Calculated properties

PBEsol+DMFT gives Ni5Al3 (space group Cmmm) a largest lasting moment of a d shell in the paramagnet of 0.073 μB, a largest instantaneous moment of a d shell of 0.989 μB and a mass enhancement of the quasiparticles of 1.292.
r²SCAN predicts that Mg4La2NiAu (010) (space group Amm2) (11.0 Å thick film) has a mean distance to the nearest neighbour of 2.732 Å, a distance between the film's outermost nuclei of 8.927 Å and a shortest distance between two atoms of 2.419 Å.